Simulation summary

Al_Mo in MoSi2(10-11) (hexagonal, Si termination, site depth 4.6 Å)
functional: RPBE on rescaled rev-vdW-DF2 geometries
remark: the same calculation in rev-vdW-DF2 missed its lab check on pure metals
substitution energy E_sub (Al on the Mo site, elemental solid reference states): 2.87 eV

H3PO4 + Zr(OH)3(NH2) → NH3 + Zr(OH)3(OP(O)(OH)2) in aqueous solution, 1 mol dm⁻³ in pure water, undissociated forms, no explicit solvent
functional: ωB97M-V/C-PCM//B3LYP-D4
remark: checked against only a few measurements
ΔG_rxn at 25 °C: -90.2 kJ mol⁻¹

pristine RuAl (110) facet, surface Ru atom (bonded to 6 Al and 4 Ru, and to O of the adsorbate; level with the adsorbate-free surface's top heavy atom) beside intact adsorbed Si(OEt)4, coverage = 1.00/nm2
functional: r²SCAN ΔSCF on r²SCAN+rVV10 geometries
remark: its lab check passed, but had no case like this; at best metastable, as a reacted form is lower
ΔBE(Ru 3d5/2) vs. the substrate peak: 0.05 eV
initial-state contribution to the Ru 3d5/2 core-level shift relative to the substrate peak: 0.14 eV
final-state relaxation term in BE(Ru 3d5/2) − BE(substrate Ru 3d5/2): -0.09 eV

Si-Si bond cleavage in Si(SiH3)2(OH)-SiH3 (a cluster model of silicon) by HF in aqueous solution, explicit solvation by 4 further H2O, 1 mol dm⁻³ etchant, by an associative mechanism
functional: ωB97M-V/SMD//B3LYP-D4
remark: this method missed its lab check; the change with temperature is unreliable
free energy of activation ΔG_act (80 °C, max. rise from reactants or any prior minimum): 101.3 kJ mol⁻¹
log10 of the per-bond transition state theory rate in s⁻¹ at 80 °C in 1 M etchant: -2.1

wurtzite Al0.75Sc0.25N with O on 6.25% of the anion sites and compensating vacancies on 2.08% of the cation sites, (0001) film at +2% biaxial strain, one quasi-random Al35Sc12N45O3 cell
functional: r²SCAN+rVV10
remark: not checked against measurements
static relative permittivity εr normal to c at constant strain: 9.17
εzz (static, z ∥ c) at constant strain: 12.48

pristine NiAl (110) facet, surface Ni atom (bonded to 6 Al and 3 Ni, and to N of the adsorbate; 0.1 Å below the adsorbate-free surface's top heavy atom; one of 2 alike) beside intact adsorbed NO, coverage = 1.08/nm2
functional: RPBE ΔSCF on r²SCAN+rVV10 geometries
remark: its lab check passed, but had no case like this
Ni 2p3/2 core-level binding energy relative to EF (calibrated against one experimental peak): 852.72 eV
ΔBE(Ni 2p3/2) vs. the substrate peak: -0.15 eV

monoclinic HfO2 (space group P21/c), N–N defect pair (N_i–N_i), charge -1, spin 1/2, about Ci symmetry, nucleus: Hf with 7 O at 2.09 to 2.35 Å and 2 N at 2.12 to 2.82 Å, 2.12 Å from the atom with the most spin, mean of 2 alike
functional: HSE06
atomic spin population (Voronoi partitioning): 0.070 electrons
s contribution to the site's PAW-sphere spin magnetisation: 0.003 electrons
atomic p spin population ρp (PAW sphere): 0.006 electrons
d-orbital spin population in the atom's PAW sphere: 0.070 electrons

Ce-alloyed polar Pca2₁ HfO2 with Ce on 6.25% of cation sites, (001)-oriented film at -2% biaxial strain, single Hf30Ce2O64 special quasirandom structure
functional: r²SCAN+rVV10
mean Born charge of cerium: 5.49 e
mean Born charge of hafnium: 5.24 e
mean Born charge of oxygen: -2.63 e

Cu (space group Fm-3m), step along [011] on the (100) surface, unreconstructed, one layer high, from the vicinal (5 -1 1) surface with terraces 6.3 Å wide
functional: PBEsol
remark: the same calculation in r2SCAN+rVV10 missed its lab check
step energy per repeat unit along the edge: 173 meV
step energy per unit length: 68.5 meV/Å

Au(111) with 3.4 Cl/nm² on the terrace, etch step *AuCl2 + *Cl → AuCl3(g) (the Au is an adatom, and takes Cl from the terrace), 1.16 nm² supercell
functional: r²SCAN+rVV10
zero-point correction to the reaction energy to the separated products: -0.01 eV

cyclic surface species [CH(SiI3)CHCHCHCH] on the Si termination of Mo3Si(110)
functional: detailed balance with unit sticking on rev-vdW-DF2
remark: this method missed its lab check on binding energies
common logarithm of the desorption rate coefficient k_des in s⁻¹ at 200 °C: -6.0
common logarithm of the desorption rate coefficient k_des in s⁻¹ at 300 °C: -1.8
common logarithm of the desorption rate coefficient k_des in s⁻¹ at 400 °C: 1.1

near-interface N dangling bond back-bonded to two Si for Si3N4 on Si(001), 3.3 Å into the amorphous Si3N4 from interface 1, total charge 0, reaction: N• + H2 → N-H + H
functional: HISS
remark: one path at one site in one model; the bonds that change differ from those named; an end point may not be fully relaxed; not checked against measurements
ΔE of reaction, isolated reactants to isolated products: -0.04 eV

Al3Sc (space group Pm-3m), substrate-free layer, 0.47 nm thick, parallel to the (111) plane, 2-layer slab at 300 K, current in the [10-1] direction
functional: RPBE on rescaled r²SCAN geometries
remark: not checked against measurements
ballistic Landauer conductance per unit width at μ − EF = -0.2 eV: 5.70 G₀/nm
ballistic Landauer conductance per unit width at μ − EF = -0.1 eV: 5.63 G₀/nm
ballistic Landauer conductance per unit width at μ − EF = +0.1 eV: 4.97 G₀/nm
ballistic Landauer conductance per unit width at μ − EF = +0.2 eV: 4.65 G₀/nm

the reaction C2H5* → CH3CH* + H* on Si-terminated Mo5Si3(110)
functional: rev-vdW-DF2
remark: the barrier may be too low, as DFT didn't follow the whole path
length of the breaking C-H bond in the transition state: 1.90 angstrom
imaginary frequency of the transition state (magnitude, rigid slab): 692 cm^-1
net Bader charge of the adsorbate at the transition state: -0.68 e
ΔZPE‡ (forward): -0.18 eV

reduced-density amorphous InGaZnO4 (ρ = 5.53 g cm⁻³), O atom (neighbours Ga at 1.87 Å (which has 4 O), In at 2.15 Å (5 O), In at 2.19 Å (5 O); 2.86 Å from the defect) at an O vacancy (charge 0; the missing O was bonded to 3 In; nearest metals In at 1.8 Å, In at 2.3 Å, In at 2.3 Å, Ga at 3.6 Å and Zn at 3.6 Å)
functional: r2SCAN
remark: such values missed their lab check; a learned potential made the glass; the sign means little, as η is near 1
oxygen-17 quadrupolar coupling C_Q: -4.07 MHz
EFG asymmetry parameter η: 0.90

MoO2Br on the (110) surface of molybdenum
functional: rev-vdW-DF2
remark: some starts fell apart, so it may be short-lived
shortest Mo(adsorbate)–Mo(surface) bond length: 2.47 angstrom
nearest-neighbour Br_ads–Mo_surf distance: 2.72 angstrom
nearest-neighbour O_ads–Mo_surf distance: 2.12 angstrom
Mo–Br bond distance in the adsorbate: 2.49 angstrom
Mo–O bond distance in the adsorbate: 2.16 angstrom

a-InGaZnO (In:Ga:Zn = 4:1:1), Ga atom (neighbours O at 1.79, 1.84, 1.85 and 1.92 Å; nearest metal In at 3.00 Å), non-defective cell, melt-quench realization 2
functional: r2SCAN
remark: not checked against measurements; a learned potential made the glass
Ga 1s binding energy shift without final-state effects, relative to the Ga average in the defect-free film: -0.11 eV

ZB AlN containing 4.17% zinc and 2.08% tantalum (cation basis), fully relaxed Al45Zn2TaN48 supercell, one special quasi-random structure
functional: r²SCAN+rVV10
effective coordination number of N: 4.0
average bond length of N: 1.895 angstrom

single ruthenium adatom on the germanium (100)-(2×1) surface with one hydrogen atom bonded to every dimer atom, not restricted to non-reactive adsorption
functional: PBEsol
remark: the same calculation in r2SCAN+rVV10 missed its lab check; it reacts with the surface, and a lower structure may well be missing
energy gain on adsorption of an isolated atom, E(slab) + E(free atom) − E(adatom/slab): 5.63 eV

InF3(s) (space group R-3c), etch reaction InF3(s) + 3 HCOOH(g) → In(HCOO)3(g) + 3 HF(g)
functional: ωB97M-V//r²SCAN+rVV10
remark: only r2SCAN+rVV10 has a lab check's verdict
overall energy of reaction per atom etched: 2.08 eV

the aqueous cleavage of the Ge-Si bond of Ge(SiH3)3-SiH3 (a cluster model of SiGe) by F⁻, 3 further explicit waters, etchant at 1 mol/L, direct path with no adduct
functional: ωB97M-V/C-PCM//B3LYP-D4
remark: this method missed its lab check
ΔGRC relative to isolated reactants (T = 25 °C): 42.6 kJ mol⁻¹
TS1 Gibbs energy minus the sum of the isolated reactant Gibbs energies (Ge-F formation, Ge-Si scission, T = 25 °C): 177.7 kJ mol⁻¹
relative free energy of the post-cleavage intermediate carrying a new group on its center (25 °C, sum of isolated reactants set to zero): 173.0 kJ mol⁻¹
Gibbs free energy ΔG at 25 °C of the second transition state, in which the Ge–O bond forms and hydrogen is transferred, referenced to infinitely separated reactants: 180.9 kJ mol⁻¹
ΔG(separated reactants → product complex) at 25 °C: 67.5 kJ mol⁻¹

Si32P4O74 model of phosphosilicate glass with one phosphorus atom per eight silicon atoms, one Ar atom, diffusion-path bottleneck for a single cell, surrounding ring of 7 Si, 2 P and 9 O, nearest atom of the undisturbed glass 1.83 Å from the centre, closest gas–glass pair Ar–O at 2.58 Å, evaluated at the transition state
functional: r²SCAN+rVV10
remark: the glass is a bond-switching model
Bader atomic charge Q(Ar): 0.00 e
largest atomic displacement u_max (glass atoms only): 0.88 angstrom
strain energy stored in the glass: 0.71 eV

a-InGaZnO (In:Ga:Zn = 5:1:3), O atom (bonded to 2 Ga and 1 Zn; 3.30 Å from the defect) at an O vacancy (charge +2; the missing O was bonded to 1 Ga and 2 Zn; nearest metals Zn at 2.4 Å, Zn at 2.5 Å, Ga at 2.7 Å, In at 2.9 Å and Ga at 3.4 Å)
functional: LAK on r²SCAN geometries
remark: such values missed their lab check; a learned potential made the glass
oxygen-17 quadrupolar coupling C_Q: 5.03 MHz

gas-phase dissociative ionization e⁻ + ZrF(NMe2) → ZrF + NMe2⁺ + 2 e⁻
functional: PBE0-D3(BJ)//ωB97X-D3(BJ)
remark: not checked against measurements; a ground state's spin is unsure; the ion is taken intact, though it has a lower isomer
thermodynamic energy threshold E_thr at 0 K: 12.67 eV